First-principles data

At the DFT-PBEsol level, MgCdAg2Sc2Te6 (P1) shows an avg. distance from Cd to its 4 NNs of 2.818 Å.